Simulation summary

## silyl-transfer reaction MoO2I2 + SiH4 → MoO2(SiH3)I + HI in the gas phase
transition-state theory with Eckart tunneling on CCSD(T)//ωB97X-D3(BJ) results
remark: not checked against measurements; its basis overbinds saddles with such heavy atoms, so the barrier is probably too low
log10 of the rate constant in cm³ molecule⁻¹ s⁻¹ (100 °C, high-pressure limit): -34.9
log10 of the rate constant in cm³ molecule⁻¹ s⁻¹ (200 °C, high-pressure limit): -30.2
log10 of the rate constant in cm³ molecule⁻¹ s⁻¹ (300 °C, high-pressure limit): -27.0
log10 of the rate constant in cm³ molecule⁻¹ s⁻¹ (400 °C, high-pressure limit): -24.8

## interstitial O2 in amorphous InGaZnO_x (In:Ga:Zn = 2:3:1), Fermi level at the conduction band minimum, against O2 gas
HSE06 (relaxed in HSE06) results
remark: a learned potential made the glass; not checked against measurements, and a related check on crystals missed; without dispersion
standard deviation over sites beside voids of the formation energy (charge 0): 0.40 eV
standard deviation over sites beside voids of the formation energy (charge -1): 0.35 eV
standard deviation over sites beside voids of the formation energy (charge -2): 0.28 eV

## tetragonal HfO2 in P42/nmc with Al at 6.25% of the cation sites, compensating O vacancies at 1.56% and non-compensating O vacancies at 1.56% of the O sites, stress-free, one quasi-random Hf30Al2O62 cell
HSE06 on r²SCAN+rVV10 geometries results
remark: the same calculation in r2SCAN+rVV10 missed its lab check; the tetragonal cell is distorted, and is tetragonal only on average
energy relative to the polar Pca21 phase: 25.1 meV per formula unit

## Cl_O in amorphous In-Ga-Zn-O (In:Ga:Zn = 2:2:1), Fermi level at the conduction band minimum, against ½Cl2 and ½O2
HSE results
remark: a learned potential made the glass; not checked against measurements
standard deviation over sites of the formation energy (charge +1): 0.75 eV

## Mo(cyclo[CCHCHCHCH]) adsorbed on Si-terminated Mo3Si(110)
rev-vdW-DF2 results
shortest bond from adsorbate Mo to surface Si: 2.50 Å
shortest bond from adsorbate Mo to surface Mo: 2.58 Å
shortest bond from adsorbate C to surface Si: 1.91 Å
longest Mo-C bond length within the adsorbate: 2.38 Å
longest C-C bond length within the adsorbate: 1.45 Å

## (201)/[010] symmetric tilt GB of rutile TiO2
HSE results
remark: not checked against measurements; may depend on the cell's size
work of separation: 1.02 J/m²

## amorphous InGaZnO4 quenched at 3 K/ps, O atom (of a hydroxyl; neighbours Zn at 2.02 Å (which has 4 O), Ga at 2.16 Å (5 O), In at 2.32 Å (6 O); H at 0.991 Å; 0.99 Å from the defect) at interstitial H (charge +1; as a hydroxyl; nearest metals Zn at 2.4 Å, Zn at 2.5 Å, In at 2.6 Å, Ga at 2.9 Å and In at 3.0 Å)
r²SCAN with half a core hole results
remark: such values missed their lab check; a learned potential made the glass; includes a lasting rearrangement of the glass
shift of the onset of the O K-edge absorption (relative to the same atom without the defect): 1.70 eV
shift of the centroid of the O K-edge absorption (relative to the same atom without the defect): 1.33 eV

## SiO2(101) surface in the α-cristobalite phase with a silanol number of 4.9 OH/nm² (single silanols), etch step (*O)3ZrF + H2O(g) → (*O)2ZrF(OH)···*OH (H2O adding across the Zr-O back bond; Zr in place of the reacting Si atom), 1.63 nm² cell
r²SCAN+rVV10 results
highest occupied level of the slab (before the step, relative to vacuum): -8.23 eV
lowest unoccupied level of the slab (before the step, relative to vacuum): -1.77 eV
change in the cell's outward dipole (at the transition state, from the surface before the step): 0.18 e Å

## cyclo[CCHCHCHCH]_ad + O_ad → cyclo[CCCHCHCH]_ad + OH_ad on the (111) surface of Mo
rev-vdW-DF2 results
remark: this method missed its lab check
activation barrier from the separately adsorbed reactants: 1.03 eV

## the gas-phase oxygen transfer MoO2Br2 + CO → MoOBr2 + CO2
r²SCAN-D4//ωB97X-D3(BJ) results
remark: the same calculation in ωB97M-V missed its lab check on activation energies
activation enthalpy at 298 K (from separated reactants, triplet path): 231.2 kJ/mol

## Si-Si bond cleavage in SiHF2-SiH3 (a cluster model of silicon) by F⁻ in aqueous solution, 3 further explicit waters, etchant at 1 mol/L, associative path
LC-ωPBE-D3(BJ)/SMD//B3LYP-D4 results
remark: this method missed its lab check
Gibbs energy of the reactant complex relative to the separated reactants (25 °C): 34.3 kJ/mol
Gibbs energy of the first transition state relative to the separated reactants (Si-F forms, 25 °C): 32.9 kJ/mol
Gibbs energy of the first intermediate relative to the separated reactants (adduct, 25 °C): -7.3 kJ/mol
Gibbs energy of the second transition state relative to the separated reactants (Si-O forms, 25 °C): 27.8 kJ/mol
Gibbs energy of the second intermediate relative to the separated reactants (adduct, 25 °C): 24.8 kJ/mol
Gibbs energy of the third transition state relative to the separated reactants (Si-Si breaks, 25 °C): 76.2 kJ/mol

## (001) Al3Ta surface [I4/mmm], outer planes as cut: AlTa/Al2/AlTa/Al2 at depths of 0.0/2.1/4.3/6.4 Å, axes: 3.8 × 3.8 × 8.6 Å
rev-vdW-DF2 results
remark: not checked against measurements
surface energy (at mid-range chemical potentials): 2.52 J/m2
surface energy (Al-poor limit): 2.33 J/m2
surface energy (Al-rich limit): 2.72 J/m2

## hexagonal GaN (P63mc) with Be substituting for 6.25% of the Ga atoms (2.7×10²¹ cm⁻³), periodic array of neutral dopants, at the undoped r2SCAN lattice, no spin-orbit coupling
r²SCAN results
remark: the same calculation in HSE06 missed its lab check; the Fermi level is uncertain
rise of the absorption edge: 0.489 eV

## gaseous SnH3⁻, singlet, anion of: tin trihydride
ωB97X-D3(BJ) results
Hirshfeld charge on the Sn atom: -0.41 e
Hirshfeld charge on each H atom: -0.20 e

## the gas-phase protolysis Rh(CH2CHCHCH2)Cp + HCOOH → Rh(CH2CHCHCH2)(HCOO) + CpH
CCSD(T)//ωB97X-D3(BJ) results
remark: the same calculation in ωB97M-V missed its lab check on transition metals' reaction enthalpies
reaction enthalpy at 298 K: 105.1 kJ/mol

## N2OSi2 [Cmc21], oxygen divacancy, charge -1, spin 1/2, about Cs symmetry, nucleus: Si with 3 N at 1.76 to 1.83 Å and 1 Si at 2.44 Å, with the most spin, mean of 2 alike
r²SCAN on HSE06 geometries results
remark: the isotropic part lacks core polarization
isotropic ²⁹Si hyperfine coupling a: 6.05 MHz
axial ²⁹Si hyperfine coupling b (A∥ = a + 2b): -10.5 MHz